Formula  System  Functional  Remark  Molecular adsorption energy (negative if bound) [eV]
non-crystalline SiO$_2$ with 4.1 surface OH groups per square nanometer  tricarbonyl(trimethylenemethane)ruthenium adsorbed on a full inhibitor layer of methanesulfonic acid (bound by MeSO3H + OH* → CH3SO3* + H2O; 3.4 per nm²), less one molecule per cell,, 1.45 nm² of surface per supercell  ωB97M-V//r2SCAN+rVV10  not checked against measurements; one patch of a glass that a learned potential made; the slab has a lower form  -0.86
bare TiN(100)  bis(ethylcyclopentadienyl)ruthenium adsorbed on a full inhibitor layer of trimethoxy(phenyl)silane (bound by SiPh(OMe)3 → SiC8H11O2* + CH3O*; 1.1 per nm²), less one molecule per cell,, 1.78 nm² cell  optB88-vdW//r2SCAN+rVV10  not checked against measurements  -1.36
Mo(110) (clean surface)  MoO2Br2 adsorbed on a full inhibitor layer of (dimethylamino)trimethylsilane (bound by SiMe3(NMe2) → SiC5H14N* + ½ H2; 2.0 per nm²), less one molecule per cell,, 1.54 nm² of surface per supercell  rev-vdW-DF2//r2SCAN+rVV10  not checked against measurements  -5.32
amorphous Si$_3$N$_4$ surface with 4.3 NH$_2$ nm⁻² and 4.3 NH nm⁻²  AsH3 adsorbed, 1.16 nm² of surface per supercell  optB88-vdW//r2SCAN+rVV10  not checked against measurements; one patch of a glass that a learned potential made; the slab has a lower form  -0.40
non-crystalline Al$_2$O$_3$ with 7.2 surface OH groups per square nanometer  MoO2Cl2 adsorbed on a full inhibitor layer of methanesulfonic acid (bound by MeSO3H + OH* → CH3SO3* + H2O; 3.6 per nm²), 1.11 nm² of surface per supercell  rev-vdW-DF2//r2SCAN+rVV10  not checked against measurements; one patch of a glass that a learned potential made; the slab has a lower form  -0.69
Cu(111) (clean surface)  HfCl4 adsorbed on a full inhibitor layer of butylamine (bound by BuNH2 → C4H10N* + ½ H2; 6.1 per nm²), 1.48 nm² of surface per supercell  optB88-vdW//r2SCAN+rVV10  not checked against measurements  -0.41
Ru(0001) (clean surface)  bis(2,4-dimethylpentadienyl)ruthenium adsorbed on a full inhibitor layer of aniline (bound by aniline → C6H6N* + ½ H2; 1.9 per nm²), 1.57 nm² of surface per supercell  r2SCAN+rVV10  not checked against measurements  -1.11
hydroxylated wz-ZnO(0001) slab with a bridging OH surface density of 5.6 nm⁻²  HfCl4 adsorbed, 1.08 nm² of surface per supercell  rev-vdW-DF2//r2SCAN+rVV10  not checked against measurements; includes a rearrangement of the surface; the polar slab has an unscreened field  -3.35
W(110) (clean surface)  tris(cyclopentadienyl)lanthanum adsorbed, 1.13 nm² of surface per supercell  r2SCAN+rVV10  crowded by its periodic images; the adsorbed molecule has a nearly broken bond  -3.66
amorphous WO$_3$, OH coverage 4.1 nm⁻² (native WOx model)  tricarbonyl(trimethylenemethane)ruthenium adsorbed on a full inhibitor layer of (dimethylamino)trimethylsilane (bound by SiMe3(NMe2) + H* → SiC3H9* + C2H7N; 2.7 per nm²), 1.46 nm² of surface per supercell  optB88-vdW//r2SCAN+rVV10  not checked against measurements; one patch of a glass that a learned potential made  -0.63
amorphous HfO2 with 6.7 OH per nm²  HfI4 adsorbed on a full inhibitor layer of aniline (bound by aniline + OH* → C6H6N* + H2O; 4.2 per nm²), 1.19 nm² cell  ωB97M-V//r2SCAN+rVV10  not checked against measurements; one patch of a glass that a learned potential made  -0.72